Computed values

We ran DFT-r2SCAN on Er3Fe4Ge4 (space group Immm) and found that its smallest iron–iron separation d_min is 2.41 angstrom, its nearest-neighbour bond length d(Fe–Ge) is 2.48 angstrom and its nearest-neighbour bond length d(Er–Ge) is 2.90 angstrom. When WP4O12 (space group C2/m) is calculated with r2SCAN+U, the nearest-neighbour bond length d(P–O) is 1.44 angstrom and the nearest-neighbour bond length d(W–O) is 1.98 angstrom. When RbAuThSe3 (space group Cmcm) is calculated with r2SCAN+rVV10, the nearest-neighbour bond length d(Au–Se) is 2.59 angstrom, the nearest-neighbour bond length d(Th–Se) is 2.92 angstrom and the nearest-neighbour bond length d(Rb–Se) is 3.42 angstrom. We ran DFT-r2SCAN on Y2Au2Si3 (space group Cmcm) and found that its smallest silicon–silicon separation d_min is 2.31 angstrom, its nearest-neighbour bond length d(Au–Si) is 2.47 angstrom and its nearest-neighbour bond length d(Y–Si) is 3.00 angstrom. We ran DFT-r2SCAN on ScZr2Zn3 (space group P4/mmm) and found that its nearest-neighbour bond length d(Sc–Zn) is 2.86 angstrom and its nearest-neighbour bond length d(Zr–Zn) is 2.88 angstrom. When Sr3Cu2Zn4 (space group P-6m2) is calculated with DFT-r2SCAN, the smallest copper–copper separation d_min is 2.52 angstrom, the nearest-neighbour bond length d(Cu–Zn) is 2.52 angstrom, the smallest zinc–zinc separation d_min is 2.52 angstrom, the nearest-neighbour bond length d(Sr–Cu) is 3.24 angstrom and the nearest-neighbour bond length d(Sr–Zn) is 3.32 angstrom. We ran DFT-r2SCAN on CaMg2Sn2 (space group I4/mmm) and found that its smallest tin–tin separation d_min is 2.82 angstrom, its nearest-neighbour bond length d(Mg–Sn) is 2.88 angstrom and its nearest-neighbour bond length d(Ca–Sn) is 3.58 angstrom. When Ca2NiRhN2 (space group Pmmm) is calculated with DFT-r2SCAN, the nearest-neighbour bond length d(Ni–N) is 1.75 angstrom, the nearest-neighbour bond length d(Rh–N) is 1.87 angstrom and the nearest-neighbour bond length d(Ca–N) is 2.51 angstrom. We ran DFT-r2SCAN on Mg6CuGa2 (space group P-62m) and found that its nearest-neighbour bond length d(Mg–Cu) is 2.63 angstrom and its nearest-neighbour bond length d(Mg–Ga) is 2.87 angstrom. When Zr4CSb2P (space group P-3m1) is calculated with DFT-r2SCAN, the nearest-neighbour bond length d(Zr–C) is 2.42 angstrom, the nearest-neighbour bond length d(Zr–P) is 2.56 angstrom and the nearest-neighbour bond length d(Zr–Sb) is 2.94 angstrom. We ran r2SCAN+U on Mn2SnF6 (space group P-31m) and found that its nearest-neighbour bond length d(Mn–F) is 2.12 angstrom and its nearest-neighbour bond length d(Sn–F) is 2.42 angstrom. When TlCu2Br3 (space group Cmcm) is calculated with r2SCAN+rVV10, the nearest-neighbour bond length d(Cu–Br) is 2.40 angstrom and the nearest-neighbour bond length d(Tl–Br) is 3.37 angstrom.